Calculated properties

LAK on r²SCAN geometries run on underdense amorphous InGaZnO4 of density 4.75 g/cm³, O atom (bonded to 1 In and 2 Zn; 3.60 Å from the defect) at an O vacancy (charge 0; the missing O was bonded to 1 In, 1 Ga and 1 Zn; nearest metals In at 1.7 Å, Ga at 1.7 Å, Zn at 2.4 Å, Ga at 3.0 Å and Zn at 3.7 Å) (remark: such values missed their lab check; a learned potential made the glass) finished: ¹⁷O C_Q = 5.08 MHz